Computed values

Task: estimate the SOGGA11-X result for MgIn2SeS2Te (P1) (cell parameters taken from MgGa2SeS2Te).
Answer: calculated direct band gap 4.041 eV